Calculated properties

formula	functional	remark	migration energy of the substitutional ruthenium–rhodium vacancy complex along [1-10] [eV]
Ru diffusion along the Σ11 (113)[1-10] symmetric tilt grain boundary in fcc Rh	RPBE	the same calculation in r2SCAN missed its lab check	0.99